ThCu2P2 (P-3m1) by ensemble Monte Carlo (on r²SCAN's valleys corrected by HSE06) -> (v_peak − vd(2E_peak))/v_peak for electrons 13 %, peak drift velocity vp of electrons 0.98 10⁷ cm/s, field required for 90% of maximum electron velocity 11 kV/cm, Monte Carlo electron mobility along the field 1300 cm²/(V s), mean electron energy ⟨E⟩ (F = 100 kV/cm) 0.347 eV, transient electron drift velocity averaged over the initial 50 nm at 100 kV/cm 1.22 10⁷ cm/s
Ag2HgSiSe3S (Cm) by ensemble Monte Carlo (on r²SCAN's valleys corrected by HSE06) (remark: with imaginary phonons left out) -> (v_peak − vd(2E_peak))/v_peak for electrons 20 %, peak drift velocity vp of electrons 1.191 10⁷ cm/s, field required for 90% of maximum electron velocity 25 kV/cm, Monte Carlo electron mobility along the field 510 cm²/(V s), mean electron energy ⟨E⟩ (F = 100 kV/cm) 0.501 eV, transient electron drift velocity averaged over the initial 50 nm at 100 kV/cm 2.24 10⁷ cm/s